Computed values

PBE0-D3(BJ)/SMD//B3LYP-D4 predicts that Si(OH)F2–GeH3 + H2O (aqueous Si–Ge cleavage, SiGe cluster model) (associative pathway in pure water, 3 extra explicit H2O) (remark: this method missed its lab check; the change with temperature is unreliable; ωB97M-V's barriers for Ge and SiGe are far above those from measured etch rates) has a base-10 logarithm of the per-bond Eyring rate (s⁻¹) in neat water at 80 °C of 1.5 and a base-10 logarithm of the per-bond Eyring rate (s⁻¹) in neat water at 160 °C of 2.1.

r²SCAN-D4/SMD//B3LYP-D4 predicts that WO2(OH)–OWO2OH + H2O (aqueous W–O cleavage, WO3 cluster model) (extra explicit H2O: 2, medium: pure water, reaction: hydrolysis) (remark: this method missed its lab check; the change with temperature is unreliable; rough, as its top isn't a saddle; the metal has fewer neighbors than in many solids, so may react far more easily than its film; the metal may hold too few waters; ωB97M-V's barriers on metals are below measured ones; forms with a further bridge, which can be much lower, were left out) has a base-10 logarithm of the per-bond Eyring rate (s⁻¹) in neat water at 80 °C of 9.7 and a base-10 logarithm of the per-bond Eyring rate (s⁻¹) in neat water at 160 °C of 10.2.

r²SCAN-D4/SMD//B3LYP-D4 predicts that the water-phase oxidation of Ge-H in the SiGe model cluster GeH2(SiH3)-H by H2O2 with NH3 (3 additional explicit water molecules, 1 M preassociated etchant, single-step oxidation) (remark: this method missed its lab check; the change with temperature is unreliable; B3LYP-D4 and ωB97M-V disagree, so the saddle may be misplaced; ωB97M-V's barriers for Ge and SiGe are far above those from measured etch rates) has a log10 of the reaction rate per bond in 1/s from the Eyring equation at 80 °C with the preassociated etchant complex at 1 M of -2.8.

DLPNO-CCSD(T)/CBS//B3LYP-D4 plus ωB97M-V/SMD solvation gives the aqueous cleavage of the Hf-N bond of HfF3-NH2 (a cluster model of the oxidised surface of a nitride of Hf) by HF2⁻ (3 further explicit waters, etchant at 1 mol/L, a path on which the metal first binds the new group) (remark: this method missed its lab check; the change with temperature is unreliable; the metal has fewer neighbors than in many solids, so may react far more easily than its film; the metal may hold too few waters; ωB97M-V's barriers on metals are below measured ones) a log10 of the pseudo-first-order Eyring rate constant per bond in s⁻¹ at 80 °C and 1 mol/L etchant of 4.9.

ωB97M-V/C-PCM//B3LYP-D4 gives the aqueous cleavage of the Si-O bond of Si(OH)3-OSO2OH (a cluster model of SiO2 in sulfuric acid) by HO2⁻ (keeping its O-O bond) (3 further explicit waters, etchant at 1 mol/L, associative path) (remark: this method missed its lab check; the change with temperature is unreliable) a log10 of the pseudo-first-order Eyring rate constant per bond in s⁻¹ at 80 °C and 1 mol/L etchant of 4.0.

PBE0-D3(BJ)/SMD//B3LYP-D4 predicts that the aqueous reaction Si(NH2)(OH)2-NH2 + HF + H3PO4 (Si–N cleavage, silicon nitride cluster model) (microsolvated by 3 additional H2O, c(preassociated etchant) = 1 mol/L, associative path) (remark: this method missed its lab check; the change with temperature is unreliable; ωB97M-V's Si-N barriers are far below those from measured etch rates) has a log10 of the reaction rate per bond in 1/s from the Eyring equation at 80 °C with the preassociated etchant complex at 1 M of 4.2 and a log10 of the reaction rate per bond in 1/s from the Eyring equation at 160 °C with the preassociated etchant complex at 1 M of 6.0.

r²SCAN-D4/SMD//B3LYP-D4 predicts that the reaction of H3O⁺(aq) with the InN model cluster In(OH)F(H2O)-NHIn(OH)2(H2O) that hydrolyzes the In–N bond (3 more waters included explicitly, 1 mol dm⁻³ etchant, proceeds by hydrolysis) (remark: this method missed its lab check; the metal has fewer neighbors than in many solids, so may react far more easily than its film; the metal may hold too few waters; ωB97M-V's barriers on metals are below measured ones; forms with a further bridge, which can be much lower, were left out) has a log10 of the pseudo-first-order Eyring rate constant per bond in s⁻¹ at 25 °C and 1 mol/L etchant of -0.1.

PBE0-D3(BJ)/SMD//B3LYP-D4 predicts that aqueous Si–C hydrolysis by H2O in SiC or SiCO modeled as a Si(OH)3-CH2SiH3 cluster (associative pathway in pure water, 6 extra explicit H2O) (remark: this method missed its lab check; the change with temperature is unreliable) has a base-10 logarithm of the per-bond Eyring rate (s⁻¹) in neat water at 80 °C of -13.4 and a base-10 logarithm of the per-bond Eyring rate (s⁻¹) in neat water at 160 °C of -10.5.

PBE0-D3(BJ)/SMD//B3LYP-D4 predicts that H3O⁺-assisted cleavage of the Si–Ge bond by HF in water for the Si(OH)3-GeH3 cluster model of SiGe (microsolvated by 3 additional H2O, c(preassociated etchant) = 1 mol/L, associative path) (remark: this method missed its lab check; the change with temperature is unreliable; ωB97M-V's barriers for Ge and SiGe are far above those from measured etch rates) has a log10 of the reaction rate per bond in 1/s from the Eyring equation at 80 °C with the preassociated etchant complex at 1 M of -0.3.

LC-ωPBE-D3(BJ)/SMD//B3LYP-D4 predicts that Si–O bond cleavage in Si(OSiH3)F2-OSiH3 (a cluster model of SiO2) by HF2⁻ in aqueous solution (no extra explicit H2O, [etchant] = 1 M, associative mechanism) (remark: this method missed its lab check; the change with temperature is unreliable; with so few waters the barrier may be far off) has a log10 of the pseudo-first-order Eyring rate constant per bond in s⁻¹ at 80 °C and 1 mol/L etchant of 2.0.

LC-ωPBE-D3(BJ)/SMD//B3LYP-D4 gives F⁻ attack on a GeH2(SiH3)-SiH3 cluster representing SiGe with Ge–Si bond rupture in aqueous medium (adduct-free direct pathway, 1 M etchant, 6 added explicit waters) (remark: this method missed its lab check; the change with temperature is unreliable; rough, as its top isn't a saddle; ωB97M-V's barriers for Ge and SiGe are far above those from measured etch rates) a log10 of the pseudo-first-order Eyring rate constant per bond in s⁻¹ at 80 °C and 1 mol/L etchant of -14.7.

LC-ωPBE-D3(BJ)/SMD//B3LYP-D4 predicts that B–O bond cleavage in B(OH)2-OSi(OH)3 (a borosilicate glass cluster model) by HF2⁻ in aqueous solution (associative pathway, 6 additional explicit waters, etchant concentration 1 mol/L) (remark: this method missed its lab check; the change with temperature is unreliable) has a log10 of the pseudo-first-order Eyring rate constant per bond in s⁻¹ at 80 °C and 1 mol/L etchant of 6.0.